First-principles data

According to r2SCAN+rVV10, atomic O adsorbed on fluorinated monoclinic HfO2(001), with 7.6 bridging F per nm² (coverage of 0.95 × 10¹⁴ cm⁻²) (remark: one of several forms of this termination; the surface is metastable, as it has a lower form) has a min. d(O–Hf), adsorbate O to surface Hf of 2.07 Å and a minimum O_ads–O_surf bond length of 1.49 Å.